DFT results

crystal	space group	method	remark	energy of mixing ΔE_mix (reference states: ZnAc2O4 and CdAc2O4, both in space group I4/mmm) [meV atom⁻¹]
ZnCdAc4O8	Cmmm	SG4	doubtful: the cell and its end members may not have kept one structure	-1.149